crystal & case & theory & remark & oxygen-17 quadrupolar coupling C_Q [MHz] \\
\hline
amorphous InGaZnO4 (a-InGaZnO4) & O atom (bonded to 1 In, 1 Ga and 2 Zn; 3.50 Å from the defect) at an O vacancy (charge 0; the missing O was bonded to 1 Ga and 3 Zn; nearest metals Ga at 1.5 Å, Zn at 1.5 Å, Zn at 2.6 Å, Zn at 2.7 Å and Ga at 3.6 Å) & HSE06 on r²SCAN geometries & such values missed their lab check; a learned potential made the glass & -1.81 \\